Computed values

We ran HSE06 hybrid DFT on a regular Hf-O bond near the interface of HfO2 on GaN(0001) (1.4 Å into the amorphous HfO2 from interface 1, the Ga face, (0001), of GaN against HfO2, total charge 0, reaction: among the atoms of Hf-O + H2, a step that breaks H-H and forms O-H, Hf-H and Hf-H) (remark: one path at one site in one model; a more direct path may be much lower; not checked against measurements) and found that its energy at the top of the minimum-energy path relative to the unreacted neutral site and isolated H2 is 2.20 eV.

When a V_O defect in the vicinity of the polar-face 4H-SiC/nitrided SiO2 interface (0.6 Å into the amorphous SiO2 from interface 2, the C face, (000-1), of 4H-SiC against nitrided SiO2, total charge 0, reaction: Si-C + H2 → Si-H + H-C) is calculated with HSE06 hybrid DFT (remark: one path at one site in one model; not checked against measurements), the energy at the top of the minimum-energy path relative to the unreacted neutral site and isolated H2 is 2.44 eV and the EFS − E(site⁰) − E(H2, gas) is -0.09 eV.